Calculated properties

Nb3Rh7 in C2/m, (100) surface, 13.7 Å film by hybrid DFT (HSE06) -> work function 4.01 eV
Au3Cu2In in Cmmm, (010) surface, 12.9 Å film by WC -> density of states within about 0.2 eV of the Fermi level 0.302 states/eV per atom